rev-vdW-DF2 run on Ga2HTe2Cl (Cm) finished: calculated band gap = 1.98 eV